Simulation summary

A neutral Bi monovacancy in Ti4CuBi2 [C2/c, no. 15] (28-site supercell, all Δμ = 0 relative to the elemental phases) was studied in DFT (r2SCAN), where its formation energy equals 3.03 eV.

A neutral C interstitial defect in HfNiZn11 [P-1, no. 2] (26-site supercell, all Δμ = 0 relative to the elemental phases) was studied in r2SCAN+rVV10, where its formation energy equals 1.68 eV.